Simulation summary

r2SCAN gives Sc2Ti3Sn3 (P63/mcm, hexagonal) a degree of current spin polarization (negative when minority-spin dominated) of 0.00 %, a minimum plasma energy ħω_p over all directions of 0.86 eV, a maximum directional plasma frequency ωp,max of 1.92 eV, a product of bulk resistivity and electron mean free path of 55.7 10⁻¹⁶ Ω m², a ρλ along the best axis of 27.2 10⁻¹⁶ Ω m² and a (ρλ)_max (worst axis) of 116.5 10⁻¹⁶ Ω m².
r2SCAN gives Be4B6O12S (I-43m, cubic) (temperature: 300) a 4-phonon to total scattering rate ratio for heat-carrying modes (phonon BTE, r2SCAN, 300 K) of 2.3 %.
PBEsol gives Mg5Al6O14 (Pmma, orthorhombic) a volume of 9.5 A^3/atom.
HSE06 predicts that Na3NbO4 (P2/c, monoclinic) has a calculated band gap Eg of 5.58 eV.
r2SCAN gives LaCuZnAs2 (P3m1, trigonal) a K0 of 80 GPa.
r2SCAN predicts that the (102) surface of InPb4Bi (Amm2) has a surface energy of 0.29 J/m^2.
HSE06 gives LiGe3N4 (Pca21, orthorhombic) a calculated band gap Eg of 3.62 eV.
r2SCAN predicts that HgAl2GeSb4 (I-42m, tetragonal) (temperature: 300) has a r2SCAN-BTE phonon thermal conductivity at 300 K, maximised over all directions of 5.07 W m⁻¹ K⁻¹, an isotopically pure average lattice thermal conductivity at 300 K (r2SCAN, BTE) of 4.81 W m⁻¹ K⁻¹, a 4-phonon to total scattering rate ratio for heat-carrying modes (phonon BTE, r2SCAN, 300 K) of 19.5 %, a mean free path above which phonons carry half of the heat at 300 K (Boltzmann transport, r²SCAN) of 123.8 nm, a lattice contribution to the thermal conductivity along a at 300 K (Boltzmann transport, r2SCAN functional) of 5.07 W m⁻¹ K⁻¹ and a lattice thermal conductivity along the b axis at 300 K (BTE, r2SCAN) of 5.07 W m⁻¹ K⁻¹.
HSEsol gives Ba3SrSc2Ta2O12 (Pn-3m) (remark: without LO-TO splitting) an ω_max(Γ) of 860 1/cm.
r2SCAN predicts that zinc-blende MnSe has a density of 4.46 g cm⁻³, an energy relative to the most stable decomposition products of -204 meV per atom and a cohesive energy of 3.82 eV per atom. When MnSe (Fm-3m) is measured, the cohesive energy is 680 kJ/mol, or 3.52 eV per atom (heats of formation). When MnSe (α, NaCl type, Fm-3m) is measured, the density is 5.456 g/cm³ (X-ray lattice constant).
DEVSIM on a coarser mesh, from AMSET on HSE06's bands gives PbSe4 (P212121, orthorhombic) an on-state current of the ring oscillator's n-channel transistor of 680 μA/μm and an on-state current ION of the ring's p-channel transistor of 604 μA/μm.
r2SCAN gives BeAl2Se4 (Fd-3m) an upshift of the highest-wavenumber Raman line at 1% compressive linear strain of 27.6 1/cm.
phonons at Γ and the response to a field (r2SCAN) gives Li2HfTiIr2GeSi (R3m, rhombohedral) (temperature: 900, bands: hse06, carriers: holes, doping: 19) a DC dielectric constant specified in the AMSET settings of 28.0 and an effective polar optical phonon energy ħω_po of 30 meV.
anisotropic Eliashberg theory in r2SCAN predicts that Hf2TlC MAX phase has a Tc (anisotropic Eliashberg, r2SCAN) of 0.0 K.
r2SCAN gives Sr3Sc4O9 (R3) a calculated lowest direct bandgap of 4.36 eV.
r2SCAN gives Y4Co3Ga16 (P4/mmm, tetragonal) a volume of 17.1 A^3/atom.